First-principles data

1. 2D heterostructure MoTeSe/HfSSe: r2SCAN+rVV10 with HSE06 band edges (remark: this method failed a lab check: barrier for holes) hole barrier from the lower sheet into the upper -0.405 eV
2. Fm-3m ScS(100) on Fm-3m SrO(100): r2SCAN+rVV10 shortest distance across 2.35 Å, interface dipole 2.80 eV
3. Ta2C(0001)/TiC(100): r2SCAN+rVV10 work of separation 4.44 J/m², shortest distance across 2.22 Å, contact potential 0.457 eV
4. Al(111)/AlGaN2(100) [wurtzite (11-20)]: r2SCAN+rVV10 shortest distance across 1.92 Å, interface dipole -0.137 eV
5. Ti3SiC2 on InAlP2(110): r2SCAN meta-GGA interface energy -0.504 J/m²
6. Lu(10-10) deposited on cubic LaAlO3(100): r2SCAN+rVV10 with HSE06 band edges (remark: this method failed a lab check: a barrier's change between two metals on one substrate) electron barrier 0.515 eV, hole barrier 4.35 eV
7. Tl(0001) contact to 1L-MoSSe (S side down): r2SCAN+rVV10 with HSE06 band edges (remark: this method failed a lab check: a barrier's change between two contacts, against spectra) electron barrier 0.176 eV, hole barrier 1.77 eV
8. Pnna GeAsSe(001) on P43212 ZnP2(001): r2SCAN+rVV10 work of separation 0.356 J/m², shortest distance across 3.15 Å, interface dipole -0.0515 eV
9. MoO3 on PdS2: r2SCAN+rVV10 with HSE06 band edges (remark: unreliable, as it has next to no gap; this method failed a lab check: barrier for holes) hole barrier from the lower sheet into the upper 2.17 eV
10. F-43m InAs(110) on Pnma BaCu2Se2(001): r2SCAN+rVV10 work of separation 0.942 J/m², shortest distance across 2.28 Å, interface dipole -0.251 eV
11. Au(100)/NaI(100): r2SCAN+rVV10 shortest distance across 3.01 Å, interface dipole 1.02 eV
12. In0.375Al0.625P0.9375Sb0.0625/ZnS0.25Te0.75 heterojunction, (110) orientation, at the in-plane lattice constant of In0.3125Ga0.6875As: HSE06 with spin–orbit coupling hole barrier from the first layer into the second -0.269 eV, computed first layer's gap 1.83 eV, computed second layer's gap 1.75 eV
13. GaAs0.9375P0.0625/AlP on AlP(110): HSE06 with spin–orbit coupling electron barrier from the first layer into the second -0.382 eV, hole barrier from the first layer into the second 1.33 eV, computed first layer's gap 1.30 eV, computed second layer's gap 2.25 eV
14. Fm-3m KF(100) on Fm-3m CeO2(110): r2SCAN+rVV10 with HSE06 band edges valence offset (film less substrate) -2.84 eV, conduction offset (film less substrate) 2.08 eV
15. P63/mmc MoSe2(0001) on P63/mmc InGaO3(0001): r2SCAN+rVV10 with HSE06 band edges valence offset (film less substrate) 2.41 eV, conduction offset (film less substrate) 0.517 eV
16. Pd7Se2(001) deposited on Bi2GeO5(100): r2SCAN+rVV10 with HSE06 band edges (remark: this method failed a lab check: a barrier's change between two metals on one substrate) electron barrier 0.903 eV, hole barrier 2.63 eV
17. P42/mnm SnO2(110) on R-3m MgCN2(01-12): r2SCAN+rVV10 work of separation 0.854 J/m², shortest distance across 2.00 Å, interface dipole 0.791 eV
18. Ni(001) on top of bixbyite-type In2O3(110): r2SCAN+rVV10 with HSE06 band edges electron barrier -0.120 eV
19. In0.375Ga0.625As/In0.4375Al0.5625P heterojunction, (001) orientation, at the in-plane lattice constant of In0.375Ga0.625As: HSE06 with spin–orbit coupling electron barrier from the first layer into the second 0.497 eV, hole barrier from the first layer into the second 0.629 eV, computed first layer's gap 0.743 eV, computed second layer's gap 1.87 eV
20. amorphous ZrO2 with a Re metal gate: r2SCAN meta-GGA (remark: a learned potential made the glass) work function of the parted electrode 4.55 eV, unrelaxed work of separation 3.05 J/m²
21. Ni(100) deposited on CaS(100): r2SCAN+rVV10 with HSE06 band edges (remark: this method failed a lab check: a barrier's change between two metals on one substrate) electron barrier 0.230 eV, hole barrier 3.17 eV
22. Mg(0001)/YMg(110): r2SCAN+rVV10 work of separation 1.64 J/m², shortest distance across 2.93 Å, contact potential 0.0928 eV
23. Nb3P2Sn (space group P-6m2, no. 187): r2SCAN meta-GGA volume 17.4 Å³ per atom
24. MgCl2(0001)/PbSe(100) heterointerface: r2SCAN+rVV10 with HSE06 band edges valence offset (film less substrate) -4.55 eV, conduction offset (film less substrate) 2.14 eV